Calculated properties

antiperovskite La<sub>3</sub>InN by r2SCAN → phonon-limited resistivity at room temperature along the most conductive direction (r2SCAN) 40.19 uOhm cm
PrNi2As2 (P4/nmm) by r2SCAN, quasi-harmonic to first order → α<sub>V</sub>/3 at room temperature (r2SCAN) 13.7 ppm/K, mean linear CTE (300–1000 K, r2SCAN) 14.2 ppm/K, mode-averaged Grüneisen parameter at room temperature calculated with the r²SCAN functional 2.15, r2SCAN thermal pressure coefficient at room temperature 5.10 MPa/K
C1 Cl2 Lu2 (R-3m) by r2SCAN+rVV10 → conduction-band effective mass 0.51 m_0
InSBr (indium thiobromide) (Pmmn) by r2SCAN+rVV10 → m<sub>h</sub>* along the heaviest direction 44.55 m_0, energy separation to the next band at the valence band maximum 0.42 eV, smallest splitting between the lowest and next conduction bands near the conduction band minimum 0.00 eV, minimum VB1–VB2 splitting over states near the VBM 0.35 eV, mean conduction-band effective mass parallel to the layers 0.44 m_0